{"compound": "Zr4CN", "space_group": "I-4m2", "method": "DFT (PBEsol)", "calculated VBM–CBM gap [eV]": 0.0}
{"compound": "HfN2Sc", "space_group": "P63/mmc, #194", "method": "DFT (PBEsol)", "calculated VBM–CBM gap [eV]": 0.0}
{"compound": "Bi2O2Se", "space_group": "I4/mmm, #139", "method": "r2SCAN meta-GGA", "calculated VBM–CBM gap [eV]": 0.8}
{"compound": "C3SiTi4", "space_group": "Pmm2, #25", "method": "r2SCAN meta-GGA", "calculated VBM–CBM gap [eV]": 0.0}
{"compound": "Al3BN4", "space_group": "P-43m, #215", "system": "+0.5% (110) biaxial strain", "method": "LDA (VWN)", "calculated VBM–CBM gap [eV]": 3.2}
{"compound": "zinc-blende ZnSe", "space_group": "F-43m", "system": "-1% biaxial strain in the (110) plane", "measured": "unstrained ZnSe (cubic, F-43m): band gap = 2.67 eV (300 K)", "method": "DFT (PBEsol)", "calculated VBM–CBM gap [eV]": 1.2}
{"compound": "Pd2Sc2Zn", "space_group": "Immm, #71", "method": "DFT (PBEsol)", "calculated VBM–CBM gap [eV]": 0.0}
{"compound": "Cu4MgSc", "space_group": "F-43m, #216", "system": "same cell size and shape as MgYCu4", "method": "MS-B86bl", "calculated VBM–CBM gap [eV]": 0.0}
{"compound": "B4Mo", "space_group": "P63/mmc, #194", "method": "HISS+SOC", "calculated VBM–CBM gap [eV]": 0.0}
{"compound": "In2MgO6Zn2", "space_group": "R3m, #160", "system": "same cell size and shape as CdZn2In2O6", "method": "r2SCAN+D3(BJ)-ATM", "calculated VBM–CBM gap [eV]": 1.2}
{"compound": "NbRh", "space_group": "P4/mmm, #123", "measured": "band gap = 0 eV (L1_0, a metal, no gap)", "method": "MS2", "calculated VBM–CBM gap [eV]": 0.0}
{"compound": "HfS6SnZr", "space_group": "P312, #149", "method": "r2SCAN+D3(BJ)", "calculated VBM–CBM gap [eV]": 0.7}